First-principles data

compound	symmetry	case	method	density of states within about 0.4 eV of the Fermi energy [states/eV per atom]
HfZrC2	R-3m	neutral hafnium-site vacancy, supercell size: 32 atoms	DFT-PBEsol	0.292